DFT results

| Formula | Space group | System | Theory | Result |
|---|---|---|---|---|
| BaCu2As2 | I4/mmm | (101) face, film thickness 11.8 Å | DFT-PBEsol | surface energy 0.71 J/m² |
| Au2AgSn | P-6m2 | (11-20) surface, 8.3 Å film | DFT-PBE | calculated band gap 0.00 eV |